Crystal & Space group & Case & Method & Remark & E$_{f}$ [eV] \\
\hline
ordered Zr$_{0.25}$Ti$_{0.75}$O$_{2}$ & Pm & neutral V$_\text{O}$ (site 3 of 8), vs. pure elements, 24 atoms/cell & r²SCAN & doubtful: it includes the strain energy of another functional's geometry & 6.37 \\
SiGe$_{2}$N$_{4}$ & P2$_{1}$/m & neutral V$_\text{Si}$, vs. pure elements, 28 atoms/cell & GGA-PBEsol & - & 11.80 \\
Ga$_{3}$PAs$_{2}$ & P3m1 & neutral P$_\text{Ga}$ (site 2 of 6), vs. pure elements, 36 atoms/cell & GGA-PBEsol & - & 2.57 \\
PtPdTe$_{4}$ & P2$_{1}$/c & neutral V$_\text{Te}$ (next to 2 Pd, 1 Pt and 1 Te), vs. pure elements, 24 atoms/cell & GGA-PBEsol & doubtful & 1.75 \\
ordered WS$_{0.5}$Se$_{1.5}$ & P3m1 & neutral V$_\text{S}$, vs. pure elements, 24 atoms/cell & GGA-PBE & doubtful: it includes the strain energy of another functional's geometry & 3.35 \\
Be$_{2}$Li & Fd-3m & neutral V$_\text{Li}$, Be-rich limit, 48-atom supercell & PW91 & - & 2.65 \\
Hf$_{2}$ZrSn$_{3}$N$_{8}$ & P1 & neutral Zr$_\text{Sn}$ (site 2 of 3), vs. pure elements, 28 atoms/cell & r²SCAN & doubtful: it includes the strain energy of another functional's geometry & -4.22 \\
ordered LiGa$_{0.5}$Al$_{0.5}$Te$_{2}$ & I-4 & neutral V$_\text{Al}$, vs. pure elements, 32 atoms/cell & PBE+D3(BJ) & doubtful: it includes the strain energy of another functional's geometry & 3.18 \\